Simulation summary

When a substitutional S dopant complexed with a substitutional Bi dopant (S_{Si}–Bi_{Si}) in diamond cubic Si (minimum-energy configuration at every charge state) is calculated with HSE06, the V_rel (q = 0) is 11.9 Å3, the biaxial strain coefficient of the formation energy, (001) plane, tensile strain positive, charge state q = 0 is -91 meV/%, the dE_f/dε for uniaxial stress ∥ [110] (ε > 0 in tension, q = 0, min. over orientations) is -74 meV/% and the rate of change of the formation energy with uniaxial-stress tensile strain along [110], q = 0, highest value over orientations is -12 meV/%.
When a Si dopant on an In site complexed with a Mg dopant on an In site (Si_{In}–Mg_{In}) in zinc-blende InP (space group F-43m) (charge 0, Cs symmetry, atom: the defect's Si, with 4 P as neighbours) is calculated with r2SCAN (remark: further local modes may be missing), the highest single-atom vibrational wavenumber with all other atoms frozen is 353 1/cm, the middle principal Einstein frequency of the atom with the rest of the lattice held fixed is 337 1/cm and the lowest principal Einstein frequency of the atom with the rest of the lattice held fixed is 334 1/cm.
We ran HSE06 on r2SCAN+rVV10 geometries on layered hexagonal Al0.75Sc0.25N with Zr donors on 6.25% of the cation sublattice and compensating metal-site vacancies on 2.08% of it, flat layers imposed (epitaxially strained to the (0001) plane of the wurtzite phase at +2% biaxial strain, single Al32Sc12Zr3N48 SQS) (remark: this method missed its lab check) and found that its calculated band gap (counting any defect levels) is 2.7 eV.
When bulk BAs (F-43m) in which Te substitutes for 3.12% of the As (N_Te = 1.1×10²¹ cm⁻³) (neutral dopants in a periodic supercell, undoped r2SCAN lattice parameters, without SOC) is calculated with r2SCAN (remark: not checked against measurements), the Fermi energy EF above the conduction-band minimum (CBM) is 0.294 eV.